Calculated properties

monoclinic Pb4SeSTe2 (P2/m) by r²SCAN+rVV10 (remark: doubtful: it includes the strain energy of another functional's geometry) → enthalpy of mixing ΔH_mix from the R-3m end members Pb2SeTe and Pb2STe 2.597 meV/atom